* NaLiSn<sub>4</sub>Cl<sub>10</sub> (I422, #97): MACE-MPA-0 (machine-learned potential) volume per atom 28.3 Å³/atom
* ZrMnPd<sub>6</sub> (P4/mmm, #123): HSE06 (remark: doubtful: it includes the strain energy of another functional's geometry) heat of formation -0.78 eV/atom
* AgAlGeO4 (I-4), +2.4% biaxial strain in the (001) plane: DD-PBE0 calculated electronic band gap 3.43 eV
* Hg<sub>5</sub>Se<sub>3</sub>Te<sub>2</sub> (Imm2, #44), external pressure of 1 GPa: PBEsol volume per atom 30.5 Å³/atom
* InGa<sub>3</sub>O<sub>6</sub> (Cm, #8): r²SCAN CBM effective mass 0.24 m_e
* Pb<sub>3</sub>Sn<sub>2</sub>HgSe<sub>6</sub> (C2/m, #12): HSE06 heat of formation -0.44 eV/atom
* SnH3Cl (Cmc21): PET-OMat-S+D3(BJ) (machine-learned potential) volume per atom 17.6 Å³/atom
* GeSb<sub>4</sub>Se<sub>7</sub> (P-3m1, #164), +1% axial strain in the [1-100] direction: rev-vdW-DF2 strain energy 0.552 meV atom⁻¹, stress along the uniaxial loading direction (positive for tension) 0.690 GPa
* Sr4TeSe3 (Imma): AM05 (remark: doubtful: it includes the strain energy of another functional's geometry) total-energy difference E − E(ordered P4/mmm) -1.273 meV atom⁻¹
* Na<sub>4</sub>TeO<sub>5</sub> (I4, #79), +0.5% (110) biaxial strain: LDA calculated lowest direct bandgap 1.956 eV
* SnPt<sub>2</sub>S<sub>2</sub>Se<sub>4</sub> (P3m1, #156): r2SCAN+D3(BJ) calculated electronic band gap 0.00 eV
* Ga<sub>2</sub>Se<sub>3</sub>S<sub>2</sub> (Cm, #8): PBEsol volume per atom 22.6 Å³/atom